tetragonal V4MoSn (space group P4/mmm, No. 123) / r2SCAN / color coordinate L* 81 / CIELAB a* 1 / b* value 3 / C*_ab 3
orthorhombic Ba5Nb2O10 (space group Cmc2_1, No. 36) / HSE06 / calculated smallest valence-to-conduction band separation at the same k-point 4.22 eV / calculated E_g^SOC 4.16 eV